DFT results

removal of one fluorine atom from an isolated YOF molecule to leave YO by ωB97M-V//ωB97X-D3(BJ) (remark: not checked against measurements) -> 0 K bond dissociation energy 6.00 eV
gas-phase dissociation SiMe(OH)3 → Si(OH)3 + CH3 by CCSD(T)//ωB97X-D3(BJ) (remark: not checked against measurements) -> 0 K bond dissociation energy 4.15 eV
the gas-phase dissociation Cr(acac)3 → Cr(acac)2 + acac, acac: acetylacetonato by PBE0-D3(BJ)//ωB97X-D3(BJ) (remark: not checked against measurements) -> 0 K bond dissociation energy 3.19 eV
removal of NH2 from gaseous Sb(NH2)2 to leave Sb(NH2) by B2GP-PLYP-D3(BJ)//ωB97X-D3(BJ) (remark: not checked against measurements; a ground state's spin is unsure) -> 0 K bond dissociation energy 2.57 eV
Ir–C2H4 bond cleavage in gas-phase Ir(C2H4) by PBE0-D3(BJ)//ωB97X-D3(BJ) (remark: not checked against measurements; includes a large, rough spin-orbit shift) -> 0 K bond dissociation energy 2.04 eV
SiCl3 + SiCl3 dissociation channel of the isolated Si2Cl6 molecule by B2GP-PLYP-D3(BJ)//ωB97X-D3(BJ) (remark: not checked against measurements) -> 0 K bond dissociation energy 3.30 eV
removal of CO from gaseous Ir(SiH3)(CO)2 to leave Ir(SiH3)(CO) by ωB97M-V//ωB97X-D3(BJ) (remark: not checked against measurements) -> 0 K bond dissociation energy 1.95 eV
gas-phase dissociation ZnH(OSiMe3) → ZnH + OSiMe3 by PBE0-D3(BJ)//ωB97X-D3(BJ) (remark: not checked against measurements) -> 0 K bond dissociation energy 4.38 eV
the gas-phase dissociation Ga(CF3)2 → Ga(CF3) + CF3 by B2GP-PLYP-D3(BJ)//ωB97X-D3(BJ) (remark: not checked against measurements) -> 0 K bond dissociation energy 1.09 eV
removal of one bromine atom from an isolated WCl2Br3 molecule to leave WCl2Br2 by ωB97M-V//ωB97X-D3(BJ) (remark: not checked against measurements) -> 0 K bond dissociation energy 1.86 eV
gas-phase dissociation SiMe(NH2) → Si(NH2) + CH3 by PBE0-D3(BJ)//ωB97X-D3(BJ) (remark: not checked against measurements) -> 0 K bond dissociation energy 3.01 eV
gas-phase dissociation Sn(OH)(acac) → Sn(acac) + OH, acac: acetylacetonato by r2SCAN-D4//ωB97X-D3(BJ) (remark: not checked against measurements) -> 0 K bond dissociation energy 3.99 eV